1. W_S + V_S (same atomic plane) in a free-standing 2H-WS2 ML: r²SCAN+rVV10 (remark: such values missed their lab check) E(+1/0) - E_VBM 0.34 eV, E_CBM - E(+1/0) 1.63 eV, CTL (+1/0) w.r.t. vacuum -5.61 eV, E(0/-1) - E_VBM 1.63 eV, E_CBM - E(0/-1) 0.34 eV, CTL (0/-1) w.r.t. vacuum -4.32 eV
2. BiSbTe3 (No. 10), point defect Ta(Bi), an ordered alloy: G₀W₀@r²SCAN + r²SCAN+rVV10 relaxation energies (remark: an unsure finite-size correction; spin-orbit coupling matters here, and is left out; less sure for a partly filled d or f shell; a charge may not be stable; not converged with the cell's size; not checked against measurements) E(+2/+1) - E_VBM 0.52 eV
3. rutile MgF2 (P42/mnm), interstitial Cu: G₀W₀@r²SCAN + r²SCAN relaxation energies (remark: a lower state may be missing; less sure for a partly filled d or f shell; a charge may not be stable; the host's gap may be too narrow; not converged with the cell's size; not checked against measurements) E(+1/0) - E_VBM 10.01 eV, E(0/-1) - E_VBM 9.79 eV
4. additional Co atom dissolved in a-SiC:H (42% H), mean over cells' lowest sites: HSE06 on r²SCAN geometries (remark: not checked against measurements; the glass is a bond-switching model; this method may prefer other sites) E(+1/0) - E_VBM 1.41 eV
5. diamond cubic Si (Fd-3m), interstitial Ru, in its lowest form at each charge: hybrid DFT (HSE06) E(0/-1) - E_VBM 1.13 eV, pressure coefficient of the (0/-1) charge transition level with respect to the valence band edge -19 meV/GPa, d(EC − ET)/dp, 0/-1 level 1 meV/GPa; vs experiment: Si (Fd-3m): defect level below the conduction band = 0.14 eV (for Ru, acceptor, interstitial (uncertain))
6. divacancy on the sulfur sublattice within a single atomic plane of free-standing puckered GeS (monolayer): r²SCAN+rVV10 (remark: such values missed their lab check) E(+2/+1) - E_VBM -0.60 eV, E_CBM - E(+2/+1) 2.58 eV, CTL (+2/+1) w.r.t. vacuum -5.94 eV
7. sapphire (Al2O3), point defect As(O), in its lowest form at each charge: hybrid DFT (HSE06) (remark: not checked against measurements) E(+1/0) - E_VBM 3.84 eV, pressure coefficient of the (+1/0) charge transition level with respect to the valence band edge 1 meV/GPa, d(EC − ET)/dp, +1/0 level 50 meV/GPa
8. cubic Sc2O3 (Ia-3), interstitial H, in its lowest form at each charge: DFT (r2SCAN) (remark: not checked against measurements) E(+1/-1) - E_VBM 2.96 eV, pressure coefficient of the (+1/-1) charge transition level with respect to the valence band edge 3 meV/GPa, d(EC − ET)/dp, +1/-1 level 5 meV/GPa
9. monoclinic As2Se3 (No. 14), point defect Cu(i): DD-RSH-CAM (remark: a lower state may be missing; less sure for a partly filled d or f shell; this method missed its lab check) E(+1/-1) - E_VBM 1.81 eV, E_CBM - E(+1/-1) 0.38 eV
10. wurtzite CdS (No. 186), point defect Mg(Cd): DD-RSH-CAM (remark: a charge may not be stable) E(+2/0) - E_VBM 0.10 eV, E_CBM - E(+2/0) 2.71 eV
11. Si2N2O (No. 36), v(O)–H(i) complex, in its lowest form at each charge: hybrid DFT (HSE06) (remark: not checked against measurements) E(-1/-2) - E_VBM 6.42 eV, pressure coefficient of the (-1/-2) charge transition level with respect to the valence band edge 31 meV/GPa, d(EC − ET)/dp, -1/-2 level 27 meV/GPa
12. Ti on S's site in free-standing monolayer 1T-SnS2: rev-vdW-DF2 (remark: the same atoms are lower as another defect; its spin or shape changed in this method; such values missed their lab check) E(+1/0) - E_VBM 1.04 eV, E_CBM - E(+1/0) 0.45 eV, CTL (+1/0) w.r.t. vacuum -5.91 eV